DFT results

We ran PBE+D3 on B substituting for C (site 1 of 6) in GeSi3C3Sn (Pm) (16.7% B) and found that its average DOS within approximately ±0.4 eV of the Fermi level is 0.072 states/eV per atom.
When V_{Pt}⁰ in Th-Pt compound ThPt2 (Fd-3m) (24 atoms/cell) is calculated with r2SCAN, the average DOS within approximately ±0.4 eV of the Fermi level is 0.752 states/eV per atom.
We ran revPBE on Li substituting for Cu in ScCu2 (I4/mmm) (1 in 18) and found that its average DOS within approximately ±0.4 eV of the Fermi level is 0.409 states/eV per atom.
We ran LDA on V_{Li}⁰ (site 1 of 2) in 9R elemental lithium (48 atoms/cell) and found that its average DOS within approximately ±0.4 eV of the Fermi level is 0.474 states/eV per atom.